Mo2 N1 (I41/amd), (001) surface / r²SCAN / surface energy γ 1.96 J m-2
N1 Ti3 Zn2 (P4132), (210) surface / r²SCAN / surface energy γ 2.19 J m-2